{"compound": "Cu", "space_group": "Fm-3m", "system": "randomly placed Mn atoms on Cu sites, 2.9 per 100 lattice sites, begun with parallel moments", "method": "PBEsol", "remark": "from only two cells", "site-averaged absolute magnetic moment [μB]": 0.11, "maximum magnitude of the on-site magnetic moment [μB]": 3.46}
{"compound": "nickel silicide (Ni3Si)", "space_group": "#221", "system": "chemical (antisite) disorder, Bragg–Williams order parameter 0.74, with 1 for perfect order and 0 for complete disorder, initialized ferromagnetically", "method": "LDA on PBEsol geometries", "site-averaged absolute magnetic moment [μB]": 0.00, "maximum magnitude of the on-site magnetic moment [μB]": 0.14}
{"compound": "CoSi2", "space_group": "Fm-3m", "system": "randomly placed interstitial C atoms, 12.1 per 100 lattice sites, begun on the site that a DFT search chose, begun with parallel moments", "method": "LDA on PBEsol geometries", "remark": "the interstitials may not be on their most stable site; many defects may have changed form on relaxing; some light atoms bonded to each other; not fully relaxed", "site-averaged absolute magnetic moment [μB]": 0.00, "maximum magnitude of the on-site magnetic moment [μB]": 0.00}
{"compound": "Ni3Al intermetallic", "space_group": "#221", "system": "random substitution of nickel by aluminum, 2.9 per 100 lattice sites, i.e. 4% of the Ni sublattice, ferromagnetic initialization", "method": "r²SCAN on PBEsol geometries", "remark": "any ferromagnetism of this host is weak, and may not be real; this functional tends to overestimate metals' moments", "site-averaged absolute magnetic moment [μB]": 0.16, "maximum magnitude of the on-site magnetic moment [μB]": 0.36}